DFT results

PBEsol gives orthorhombic Ag2AuIn2 [Fmm2] a volume of 19.4 Å³ per atom.